formula & symmetry & system & theory & result \\
\hline
InGaN$_{2}$ & P3m1, trigonal & (11$\bar{2}$0) surface, slab thickness = 6.6 Å & LDA & E$_{vac}$ − E$_{CBM}$ 4.84 eV \\
PtSSe & P$\bar{3}$m1, trigonal & two-dimensional (2D) nanosheet, 4-layer stack & PBE+D3(BJ) & E$_{vac}$ − E$_{F}$ 4.51 eV \\